Within G0W0@ωB97X-D3(BJ)//ωB97X-D3(BJ), gaseous SiMe3(NEt2) (name: (diethylamino)trimethylsilane) is found to have a binding energy of the occupied level numbered 1 from the HOMO, degenerate sets counted once of 8.1 eV, a binding energy of the occupied level numbered 2 from the HOMO, degenerate sets counted once of 10.8 eV, a binding energy of the occupied level numbered 3 from the HOMO, degenerate sets counted once of 11.4 eV, a binding energy of the occupied level numbered 4 from the HOMO, degenerate sets counted once of 12.2 eV, a binding energy of the occupied level numbered 5 from the HOMO, degenerate sets counted once of 12.9 eV and a binding energy of the occupied level numbered 6 from the HOMO, degenerate sets counted once of 13.5 eV.
thermal ALD of Mo on Mo(111) from MoO2Br2, then H2 (doses: 10 Pa for 2 s then 100 Pa for 10 s, with 5 s purges) was studied in a mean-field microkinetic model on r²SCAN+rVV10//rev-vdW-DF2 (worse than guessing on published processes) (remark: this model missed its lab check; a real surface may go on oxidising), where its lower bound of the atomic layer deposition temperature window, scanned over 50–400 °C equals 400 °C and its upper temperature limit of the ALD window (scanned from 50 to 400 °C) equals 400 °C.
Within HISS, a nitrogen interstitial defect (Nᵢ) in cubic diamond (carbon) (net spin moment: 1 μB for charge 0, 0 μB for charge -1) (remark: this method missed its lab check) is found to have a (-1/0) charge transition level above the VBM of 4.59 eV and a (-1/0) charge transition level below the CBM of 1.43 eV.
a 5-atom Sn cluster on Rh(111) (unreacted with the surface) was studied in RPBE (remark: the same calculation in r2SCAN+rVV10 missed its lab check; the program warned about an electronic state), where its heaped or upright form energy, taken relative to the flat-lying form equals 1.59 eV.
A carbon–carbon defect pair (C_O–C_O) in ordered Hf₀.₅Zr₀.₅O₂ (Pc) (polar orthorhombic phase, Hf and Zr in alternating (001) planes, charge state +1, S = 1/2, at the O site with 2 Hf and 2 Zr neighbours (mean 2.19 Å) and the O site with 2 Hf and 2 Zr neighbours (mean 2.19 Å), approximate C1 symmetry) was studied in r²SCAN on HSE06 geometries (remark: this charge is never the stable one), where its net unpaired spin on all carbon atoms combined equals 0.50 electrons, its net unpaired spin on all hafnium atoms combined equals 0.03 electrons, its net unpaired spin on all oxygen atoms combined equals 0.19 electrons and its net unpaired spin on all zirconium atoms combined equals 0.28 electrons.
Within hybrid DFT (HSE06), a zinc–calcium defect pair (Zn_Ga–Ca_Ga) in monoclinic gallium sesquioxide (lowest-energy configuration for each charge state) (remark: the supercell may bias an open shell's anisotropy; not checked against measurements) is found to have a change in charged-state formation energy at E_F = VBM, q = -1, hydrostatic ΔV/V = -1.5% of 270 meV, a change in charged-state formation energy at E_F = VBM, q = -1, hydrostatic ΔV/V = +1.5% of -271 meV, a ΔE_form (-2% biaxial strain, (001) plane, q = -1, E_F at VBM) of 558 meV, a ΔE_form (+2% biaxial strain, (001) plane, q = -1, E_F at VBM) of -768 meV, a ΔE^f (q = -1, E_F = E_v, σ ∥ [100], ε = -1%) of 74 meV and a ΔE^f (q = -1, E_F = E_v, σ ∥ [100], ε = +1%) of -82 meV.
Within r²SCAN ΔSCF on r²SCAN+rVV10 geometries, a B atom (bonded to 3 Cl, and to N of the surface) of intact adsorbed BCl3 on TiN(111) slab capped by a complete layer of NH in place of the next N plane (1.08 nm⁻² coverage) (remark: its lab check passed, but had no case like this; an idealized termination) is found to have a B 1s core-level binding energy (CLBE, Fermi-level reference, aligned to one measured peak) of 192.49 eV.
gaseous Pt(MeCp)Me (name: methyl(methylcyclopentadienyl)platinum) was studied in G0W0@ωB97X-D3(BJ)//ωB97X-D3(BJ) (remark: not checked against measurements; a ground state's spin is unsure), where its binding energy of the occupied level numbered 7 from the HOMO, degenerate sets counted once equals 11.3 eV, its binding energy of the occupied level numbered 8 from the HOMO, degenerate sets counted once equals 12.8 eV, its binding energy of the occupied level numbered 9 from the HOMO, degenerate sets counted once equals 13.2 eV, its binding energy of the occupied level numbered 10 from the HOMO, degenerate sets counted once equals 13.2 eV, its binding energy of the occupied level numbered 11 from the HOMO, degenerate sets counted once equals 13.6 eV and its binding energy of the occupied level numbered 12 from the HOMO, degenerate sets counted once equals 14.6 eV.
a Si vacancy near the interface of Si2N2O on Si(001) (0.9 Å into the Si from interface 2, at a site bonded to 1 N + 1 O + 2 Si) was studied in HISS (remark: one site in one model; one charge is only metastable; includes a wider rearrangement of the stack; the carrier is trapped on other atoms nearby; the same calculation in HSE06 missed its lab check), where its defect level (-1/-2) above E_V of silicon equals 1.73 eV.
Co(acac)3 adsorbed on Si-terminated CoSi2(111) precovered with 4.0 I per nm² (1.49 nm² cell, acac: acetylacetonate) was studied in r²SCAN+rVV10//rev-vdW-DF2 (remark: the same calculation in rev-vdW-DF2 missed its lab check on clean surfaces; it binds differently on the clean surface), where its adsorption energy relative to that on the clean surface (positive = destabilized) equals 0.15 eV.
The etch step *TaF + *F → TaF2(g) (the Ta is an adatom, and takes F from the terrace) on Ta(110) with 3.3 F per nm² on its terrace (1.23 nm² cell) was studied in r²SCAN+rVV10 (remark: not checked against measurements; a higher saddle may lie on the way; the open-shell product is less sure), where its highest overall barrier between any state and a later state, with the desorption step counted equals 4.90 eV.
the gas-phase dissociation VH(vinyl)3 → V(vinyl)3 + H was studied in B2GP-PLYP-D3(BJ)//ωB97X-D3(BJ) (remark: not checked against measurements), where its dissociation energy at 0 K equals 2.08 eV.
Within DFT (PBEsol), Pca2₁ HfO₂ with Sr on 3.12% and W on 3.12% of the cation sites (zero stress, one Hf₃₀SrWO₆₄ SQS supercell, coherent switching path through the t-phase) (remark: the same calculation in r2SCAN+rVV10 missed its lab check; probably an upper bound; the tetragonal structure is distorted; real films switch at far lower fields) is found to have an intrinsic coercive field from max. dE/dP along the path, forward switching of 13.2 MV/cm and a homogeneous-switching coercive field from the path's steepest slope, backward of 15.1 MV/cm.
a ferroelectric Pca2_1 HfO₂(111) film sandwiched between Ru(0001) electrodes under short-circuit conditions (6 cation planes thick, hcp Ru strained to fit the film, abrupt single-domain model, polarization counted from cubic fluorite, with 1/2 O added and 1/2 H added for each outermost cation at its top interface, polarized toward the top interface) was studied in RPBE on r²SCAN+rVV10 geometries (remark: not checked against measurements; includes any change in the interface's reconstruction), where its interfacial OH formation energy relative to the stoichiometric interface, with O₂ and H₂ at 0 K and no corrections equals -2.21 eV per OH added.
Within r²SCAN ΔSCF on r²SCAN+rVV10 geometries, a C atom (in C4H12N2Ti; bonded to 3 H and N; one of 4 alike) of the adsorbed product of the step Ti(NMe2)3* → Ti(NMe2)2* + NMe2* (earlier: Ti(NMe2)4 dissociates at its bond to NMe2) on bare W(110) surface (0.88 nm⁻² coverage) (remark: not checked against measurements; the product may have lower forms) is found to have a core-level C 1s binding-energy shift (relative to C bonded to 3 H and N in gaseous Ti(NMe2)4, a mean over 8 such atoms, after adding the adsorbate-free surface's work function) of -0.43 eV, an initial-state part of the C 1s shift (relative to C bonded to 3 H and N in gaseous Ti(NMe2)4, a mean over 8 such atoms, after adding the adsorbate-free surface's work function) of 1.70 eV and a final-state (screening) part of the C 1s shift (relative to C bonded to 3 H and N in gaseous Ti(NMe2)4, a mean over 8 such atoms, after adding the adsorbate-free surface's work function) of -2.13 eV.
the surface reaction TaI₂_ad → TaI_ad + I_ad on Al-terminated Al₃Ta(110) in the presence of 9.3 coadsorbed C per nm² (simulation cell of 1.4 nm² in the surface plane) was studied in RPBE//rev-vdW-DF2 (remark: this method puts whole depositions too far uphill; the surface itself rearranges; the layer rearranges into a lower form than its reference; a pose with a barely broken bond is lower; an adsorbed state may be short-lived; the layer has a lower arrangement that the search missed; the search may have missed a lower arrangement of the layer; may include a further rebuilding of the surface), where its surface reaction energy ΔE, each adsorbate in its own cell equals -0.56 eV.
A hydrogen–magnesium defect pair (Hᵢ–Mg_Al) in theta-aluminum(III) oxide (charge -1, spin 1/2, on the Al site with 6 O at a mean 1.93 Å, about C1 symmetry, nucleus: O with 1 H at 1.43 Å, 2 Al at 1.75 to 1.87 Å and 1 Mg at 2.06 Å, 1.43 Å from the atom with the most spin) was studied in DD-PBE0 on HSE06 geometries (remark: this charge is never the stable one), where its isotropic part of the ¹⁷O hyperfine tensor equals -180 MHz, its ¹⁷O dipolar hyperfine coupling T (A∥ = a_iso + 2T) equals -35.4 MHz, its ¹⁷O quadrupole coupling constant equals 2.57 MHz and its integrated spin magnetization in the atom's Voronoi volume equals 0.218 electrons.
Within HISS, interstitial Ag near the interface of amorphous Al2O3 on amorphous InGa3Zn2O8 (1.5 Å into the amorphous InGa3Zn2O8 from interface 2, bonded to 4 O at charge +3, bonded to 3 O + 1 Zn at charge +1) (remark: one site in one model; includes a wider rearrangement of the stack; the defect moves or rebonds away from this site; not converged with the cell's size) is found to have an effective U for charge state +2 of 0.23 eV.
A hydrogen–zirconium defect pair (Hᵢ–Zr_Hf) in ferroelectric orthorhombic hafnium(IV) oxide (charge +1, C1 symmetry, local vibrational mode: the 2nd highest of 3, a bend or wag of H across its bond to O) was studied in DFT (r2SCAN), where its harmonic isotopic shift on replacing ¹⁶O with ¹⁸O at a site 0.97 Å from the defect's H equals -2.7 cm-1.
A surface Ti atom (bonded to 7 Si, and to Br of the adsorbate; level with the adsorbate-free surface's top heavy atom) beside adsorbed atomic Br on bare C54-phase TiSi₂(001) (0.64 nm⁻² coverage) was studied in PBEsol ΔSCF on r²SCAN+rVV10 geometries (remark: its lab check passed, but had no case like this; the thin slab distorts; the surface is metastable, as it has a lower form; includes a rearrangement of the slab; a bond of the surface opens), where its Ti 2p3/2 chemical shift referenced to the substrate's own Ti 2p3/2 line equals 0.60 eV.
a bilayer of boron phosphide on WSSe (Se-W-S from the bottom) in AbA Ba stacking (anion positions in capital letters, lowest plane first, strained to remove the lattice mismatch) was studied in rev-vdW-DF2 (remark: not checked against measurements; sensitive to the choice of valence shells), where its van der Waals gap (distance between facing atomic planes) equals 3.447 Å.
The recoil ejection of Al(NH3) from the surface of AlN(0001) with a 75:25 NH₂/NH₃ termination of the top Al atoms (centre-of-mass kick of 23.66 eV on Al(NH₃) along the outward normal, anchored by 3 Al-N bonds, Al 2.54 Å under the highest atom, 1.00 nm² cell, 0 K, one trajectory, fragment defined as the kicked atoms plus attached ligands, excluding any that came off) was studied in r²SCAN molecular dynamics, where its out-of-plane kinetic energy of the departing fragment at 44.68 fs equals 9.52 eV, its out-of-plane kinetic energy of the departing fragment at 52.27 fs equals 9.11 eV, its out-of-plane kinetic energy of the departing fragment at 60.22 fs equals 8.52 eV, its out-of-plane kinetic energy of the departing fragment at 88.57 fs equals 1.38 eV and its out-of-plane kinetic energy of the departing fragment at 105.07 fs equals 1.06 eV.
an In atom inserted into amorphous W₅₀Si₂₀N₃₀ (atom relaxed after insertion at the largest voids, unweighted mean over sites) was studied in RPBE on r²SCAN geometries (remark: the same calculation in r2SCAN missed its lab check; a learned potential made the glass; the glass settled further at some sites; other atoms move most in some hops; single hops understate the barrier to diffusion), where its lowest barrier for a single hop equals 1.77 eV.
An O atom (bonded to 3 In; 3.75 Å from the defect) at an O vacancy holding two H (charge 0; as two H on metals; the missing O was bonded to 4 In; nearest metals In at 2.0 Å, In at 2.2 Å, In at 2.3 Å, In at 2.4 Å and In at 3.3 Å) in amorphous In₂O₃ was studied in HSE06 on r²SCAN geometries (remark: such values missed their lab check; a learned potential made the glass), where its ¹⁷O C_Q equals 6.67 MHz.
a Si vacancy near the interface of SiO2 on Si(111) (4.0 Å into the Si from interface 1, at a site bonded to 4 Si, Fermi level at the VBM of Si, against Si) was studied in hybrid DFT (HSE06) (remark: one site in one model; not checked against measurements), where its formation energy, charge state 0 equals 4.06 eV.
the gas-phase protolysis MoO2(acac)2 + CH3CH(CH3)OH → MoO2(CH3CH(CH3)O)(acac) + Hacac (Hacac: acetylacetone (enol), acac: acetylacetonate) was studied in ωB97X-D3(BJ), where its ΔS‡(298 K, 1 bar) relative to separated reactants on the singlet surface equals -190.3 J/(mol K) and its ΔZPE‡ (singlet, relative to separated reactants) equals -5.9 kJ/mol.
a single Mn adatom on the uncovered wurtzite ZnO(10-10) surface was studied in transition-state theory on r²SCAN+rVV10 (remark: this method missed its lab check on barriers; the search for paths was incomplete; the adatom is metastable, as it's lower once it enters or rearranges the surface; only a scale, as the barrier is under 3 kT), where its hopping rate per path in the easiest direction at 400 °C equals 3.7e+11 s⁻¹.
Brittle cleavage parallel to the (10-14) crystallographic plane of hexagonal carborundum (SiC) (P6₃mc) (4H structure, cleavage across a 0.16 Å interplanar gap, exposing silicon on one face and carbon on the other) was studied in DFT (r2SCAN), where its largest magnetic moment on any atom after rigid separation by 1.05 Å equals 0.35 μ_B, its largest magnetic moment on any atom after rigid separation by 1.4 Å equals 0.54 μ_B, its largest magnetic moment on any atom after rigid separation by 1.9 Å equals 0.72 μ_B, its largest magnetic moment on any atom after rigid separation by 2.6 Å equals 0.83 μ_B and its largest magnetic moment on any atom after rigid separation by 3.6 Å equals 0.85 μ_B.
Within r²SCAN-D4//ωB97X-D3(BJ), the product complex of the gas-phase ligand exchange Ir(Me-amd)(CO)2 + SiH2Cl2 → IrCl(CO)2 + SiH2ClN(C(CH3)(NCH3))(CH3) (singlet; Me-amd: N,N'-dimethylacetamidinate) (remark: not checked against measurements) is found to have an enthalpy minus the summed enthalpies of the isolated reactants, all at 298 K of -73.3 kJ/mol.
Within DFT (r2SCAN), an H atom (of a hydroxyl; nearest O at 0.968 and 1.97 Å; its O has Zn at 2.07 Å (which has 5 O), Zn at 2.13 Å (4 O), In at 2.36 Å (6 O)) at interstitial H (charge +1; as a hydroxyl; nearest metals Zn at 2.5 Å, Zn at 2.5 Å, Zn at 2.7 Å, Zn at 2.7 Å and In at 2.8 Å) in amorphous In-Zn oxide (In:Zn = 1:2) (remark: such values missed their lab check, which had only other elements; a learned potential made the glass) is found to have a ²H QCC (C_Q) of 0.288 MHz and an EFG asymmetry parameter η of 0.05.
the aqueous-phase reaction of F⁻ with SiH₂(SiH₃)-SiH₃ (Si cluster model) that breaks the Si-Si bond (associative attack at 1 molar etchant, with 4 more water molecules included explicitly) was studied in LC-ωPBE-D3(BJ)/SMD//B3LYP-D4 (remark: this method missed its lab check), where its Gibbs free energy change from the separated reactants to the product complex at 25 °C equals -14.6 kJ/mol.
Within LDA on r²SCAN+rVV10 geometries, an unsupported 6-cation-layer HfO₂ (-111) slab cleaved from the monoclinic P21/c phase (2 H₂O adsorbed on each face and 2 Al for Hf with 1 V_O, all per 44 Å² cell, dopants in the first cation plane at a face) (remark: not checked against measurements; includes a lasting rearrangement of the host; sensitive to the arrangement of H) is found to have a change in E_vac(dopant side) − E_vac(far side) due to doping of -0.80 eV.